Simulation summary

monoclinic Ba2Ag2S2Se [C2/m] | DFT (LDA) | electron band mass: 0.41 m0
orthorhombic Li3Cl2At [Imm2] | MN15-L | electron band mass: 0.42 m0
monoclinic Ba2Sb2O5 [P2_1/c] | DFT (LDA) | electron band mass: 0.51 m0
monoclinic MgCd2Zn3Te6 [Cm] | r2SCAN+D3(BJ)-ATM | electron band mass: 0.12 m0
rhombohedral CdHgZn3S5 [R3m] | SG4 | electron band mass: 0.12 m0
Al3PAsSb [Imm2] | rSCAN (remark: doubtful) | electron band mass: 0.34 m0
tetragonal PbCdZn6Se8 [P-42m] | DFT-r2SCAN | electron band mass: 0.22 m0
rhombohedral cesium azide [R-3m] | DFT-r2SCAN | electron band mass: 0.82 m0
K2SrSiO4 [I-42m] | DFT-r2SCAN | electron band mass: 0.49 m0
tetragonal RbAgS [P4/nmm] | DFT-r2SCAN | electron band mass: 0.23 m0
Cs6Br5Cl [P-62m] | DFT-PBEsol | electron band mass: 0.37 m0
orthorhombic CsMgAgSe2 [Cmme] | DFT-r2SCAN | electron band mass: 0.38 m0
monoclinic PbHg3Se2Te2 [Cm] | TASK | electron band mass: 0.26 m0
monoclinic GeSSe [P2_1/c] | HSE06+D3(BJ) | electron band mass: 0.62 m0
orthorhombic Ag2PbSiS2Se2 [Fmm2] | SCAN | electron band mass: 0.35 m0
Sr4SeTe3 [Cmmm] | DFT-PBEsol (remark: doubtful) | electron band mass: 0.34 m0